DFT results

At the r²SCAN level, a neutral Se vacancy (V_Se) (site 3 of 6) in HgZn5Se6 [Pm, no. 6] (24-atom cell, from the pure elements) shows a formation energy of 4.14 eV. According to r2SCAN+D4, a neutral Al vacancy (V_Al) (site 1 of 5) in GaAl5N6 [P3m1, no. 156] (48-atom cell, from the pure elements) (remark: doubtful: it includes the strain energy of another functional's geometry) has a formation energy of 9.30 eV. According to GGA-PBEsol, neutral Li at an interstitial site (Li_i) in ecandrewsite (zinc metatitanate) (40-atom cell, from the pure elements) has a formation energy of -0.28 eV. At the GGA-PBEsol level, a neutral Ti vacancy (V_Ti) in ZrTi2Ga4 [I4/mmm, no. 139] (28-atom cell, from the pure elements) shows a formation energy of 2.28 eV. At the SevenNet-l3i5 (machine-learned potential) level, a neutral Mg vacancy (V_Mg) in B4 magnesium monoxide (48-atom cell, O-rich) shows a formation energy of 3.05 eV. According to GGA-PBE, a neutral Li vacancy (V_Li) in ordered Na0.5Li0.5NbO3 [R3, no. 146] (40-atom cell, from the pure elements) has a formation energy of 4.78 eV. At the MACE-MPA-0+D3(BJ) (machine-learned potential) level, a neutral O vacancy (V_O) (next to 1 Sc and 2 Sn) in Sc4SnO8 [C2/m, no. 12] (26-atom cell, from the pure elements) shows a formation energy of 5.06 eV. According to r²SCAN, a neutral Ga-on-B antisite in GaBP2 [R3m] (28-atom cell, from the pure elements) (remark: doubtful: it includes the strain energy of another functional's geometry) has a formation energy of -0.65 eV. At the optB86b-vdW level, a neutral Zr vacancy (V_Zr) in epsilon-zirconium(II) hydride (24-atom cell, H-rich) (remark: doubtful: it includes the strain energy of another functional's geometry) shows a formation energy of 1.13 eV. According to PET-OMAD-S (machine-learned potential), a neutral Ti vacancy (V_Ti) in TiSnSe4 [P-3m1, no. 164] (24-atom cell, from the pure elements) (remark: doubtful: it includes the strain energy of another functional's geometry) has a formation energy of 5.08 eV. At the r2SCAN+D4 level, a neutral Se vacancy in Cd4S3Se [Pmm2] (32-atom cell, from the pure elements) (remark: doubtful: it includes the strain energy of another functional's geometry) shows a formation energy of 3.15 eV. At the r²SCAN level, a neutral Ga vacancy (V_Ga) (site 2 of 3) in ordered Ga0.5Al0.5As [Cm, no. 8] (36-atom cell, from the pure elements) shows a formation energy of 3.89 eV.